Simulation summary

With DFT (PBE), we obtain for Zn2NiMnTe4 [Pmm2] ((001) biaxial strain, ε = -1%) (remark: doubtful) a volume of 28.1 Å³ per atom.